Computed values

DFT-r2SCAN gives Y3Mg3Cu2Ga in P-62m, No. 189 an EFG V_zz (Y) of 3.12 ×10²¹ V/m², an asymmetry parameter of the electric field gradient at Y of 0.16, an EFG V_zz (Mg) of 0.62 ×10²¹ V/m², an asymmetry parameter of the electric field gradient at Mg of 0.06, a modulus of the magnesium nuclear quadrupole coupling e²Qq/h of 2.96 MHz and a highest ν_NQR(Mg) of 0.888 MHz.

DFT-r2SCAN predicts that CsPN2 in C2/c has an EFG V_zz (Cs) of 5.70 ×10²¹ V/m², an asymmetry parameter of the electric field gradient at Cs of 0.37, a modulus of the cesium nuclear quadrupole coupling e²Qq/h of 0.473 MHz, a highest ν_NQR(Cs) of 0.100 MHz, an EFG V_zz (P) of -1.28 ×10²¹ V/m² and an asymmetry parameter of the electric field gradient at P of 0.29.

DFT-r2SCAN gives Hf2Ru5InB2 in P4/mbm, No. 127 an EFG V_zz (Hf) of -6.42 ×10²¹ V/m², an asymmetry parameter of the electric field gradient at Hf of 0.41, a modulus of the hafnium nuclear quadrupole coupling e²Qq/h of 524 MHz, a highest ν_NQR(Hf) of 110 MHz, an EFG V_zz (In) of 4.28 ×10²¹ V/m² and an asymmetry parameter of the electric field gradient at In of 0.00.

r2SCAN+rVV10 gives CsAsTe2 in P21/c an EFG V_zz (Cs) of 3.23 ×10²¹ V/m², an asymmetry parameter of the electric field gradient at Cs of 0.85, a modulus of the cesium nuclear quadrupole coupling e²Qq/h of 0.268 MHz, a highest ν_NQR(Cs) of 0.053 MHz, an EFG V_zz (As) of -10.9 ×10²¹ V/m² and an asymmetry parameter of the electric field gradient at As of 0.76.